First-principles data

Compound	Case	Method	Remark	Lattice thermal conductivity (T = 300 K, boundary mean free path Λ_b = 20 nm) [W/m-K]	Lattice thermal conductivity (T = 300 K, boundary mean free path Λ_b = 100 nm) [W/m-K]	Lattice thermal conductivity (T = 300 K, boundary mean free path Λ_b = 1000 nm) [W/m-K]
3C-SiC	Ni_Si, +2 charge state, 1 × 10²⁰ defects per cm³, excluding phonon scattering by free carriers	PBEsol (partly with r²SCAN force constants) + T-matrix and Boltzmann transport	the same calculation in r2SCAN missed its lab check on dopants that give free carriers; the defect's scattering is probably a little low; may not be converged in the phonon mesh; from a small supercell, whose images affect the defect strongly	28.5	61.2	110